Formula & Space group & Case & Functional & Remark & Result & measured \\
\hline
MgPb2ZnTe4 & I-4 & - & HSE06 & - & calculated energy band gap 1.39 eV & - \\
Y2CoTiO6 & R-3 & - & r2SCAN & - & calculated energy band gap 0.00 eV & - \\
MgTiN2 & I-42d & - & PBEsol+DMFT & - & largest persistent d-electron local moment in the paramagnet 0.000 Bohr magnetons; largest instantaneous d-electron local moment 1.377 Bohr magnetons & - \\
TiCo2IrSi5 & P3m1 & under biaxial strain of -1% in the (0001) plane & r2SCAN & - & mean atomic volume 13.9 A^3/atom & - \\
CSe2 (carbon diselenide) & P-3m1 & - & TPSS & - & DOS near EF (about ±0.2 eV) 0.600 states/eV per atom; Fermi-surface average of vF 6.012 10⁵ m/s & - \\
Ta12FeOs3 & I4/mmm & - & r2SCAN & - & net spin moment 0.06 μ_B/atom & - \\
Ba2SrGaO & P4/mmm & - & r2SCAN & - & elastic modulus C33 70.46 GPa; elastic modulus C44 24.12 GPa; Hill-averaged Poisson ratio 0.254; longitudinal wave speed cL in a polycrystal 3.688 km s⁻¹; transverse acoustic velocity vT in polycrystalline form 2.118 km s⁻¹; Debye temperature from elastic wave velocities 224.6 K & - \\
HfPtSSe3 & Pm & - & rVV10 & - & G_Hill 21.58 GPa; Young's modulus (Voigt–Reuss–Hill average) 54.96 GPa; Hill-averaged Poisson ratio 0.273 & - \\
Si5CSn4 & R3m & +1% biaxial strain in the (11-20) plane & PET-OMAD-S (machine-learned potential) & - & E(ε) − E(0) 2.127 meV/atom; average of the two in-plane principal stresses (tension taken as positive) 1.424 GPa & - \\
Mn4CoRh7Al4 & P-43m & - & SevenNet-0 (machine-learned potential) & - & longitudinal wave speed cL in a polycrystal 5.675 km s⁻¹; transverse acoustic velocity vT in polycrystalline form 2.429 km s⁻¹; Debye temperature from elastic wave velocities 342.1 K & - \\
ZnSnSb2 & I-42d & -2% biaxial strain in the (110) plane & MACE-MPA-0 (machine-learned potential) & - & E(ε) − E(0) 6.242 meV/atom; average of the two in-plane principal stresses (tension taken as positive) -1.557 GPa & - \\
Mn4P3 & C2/m & at 9 GPa & PBEsol+DMFT & - & largest persistent d-electron local moment in the paramagnet 1.902 Bohr magnetons; largest instantaneous d-electron local moment 2.551 Bohr magnetons & - \\
SiO2 (silica) & Cc & - & HSE06 & - & calculated energy band gap 7.42 eV & SiO2 (phase not stated): band gap = 9.0 eV (indirect) \\
rock-salt hafnium nitride & - & - & r2SCAN & without LO-TO splitting & highest-frequency Γ mode without LO–TO splitting 500 cm⁻¹ & - \\
Cd3Mg2Te5 & R3m & under biaxial strain of +2.4% in the (0001) plane & LDA & - & electron effective mass m* 0.08 m₀ & - \\
Sc2SnN & P6_3/mmc & - & PBEsol & - & elastic modulus C33 229.4 GPa; elastic modulus C44 76.10 GPa; Hill-averaged Poisson ratio 0.220; longitudinal wave speed cL in a polycrystal 6.349 km s⁻¹; transverse acoustic velocity vT in polycrystalline form 3.806 km s⁻¹; Debye temperature from elastic wave velocities 492.2 K & - \\